DFT results

| Crystal | Space group | Theory | Remark | Energy of mixing from Ba3TiSn2O9 and Sr3TiSn2O9 in the P-3m1 structure [meV/atom] |
|---|---|---|---|---|
| BaSr2TiSn2O9 | P3m1 | rigid-ion Morse (force field) | doubtful: the cell and its end members may not have kept one structure | 2.358 |